Computed values

Crystal, System, Theory, Remark, Quadrupole coupling C_Q of ¹¹⁵In [MHz]
amorphous indium-zinc oxide (5:1 In:Zn), "In atom (bonded to 5 O at 2.07 to 2.37 Å), pristine, quenched model 4", LAK on r2SCAN geometries, "such values missed their lab check, which had only other elements; a learned potential made the glass", -190
amorphous oxide with a metal composition of In:Ga:Zn = 2:1:3, "In atom (bonded to 5 O; 3.51 Å from the defect) at interstitial H (charge -1; as a hydroxyl; nearest metals Zn at 2.3 Å, Zn at 2.3 Å, Zn at 2.5 Å, Zn at 2.6 Å and Zn at 2.8 Å)", LAK on r2SCAN geometries, "such values missed their lab check, which had only other elements; a learned potential made the glass; metals trap two of the electrons, and in HSE06 such forms are almost never as stable as charge +1; includes a lasting rearrangement of the glass", 209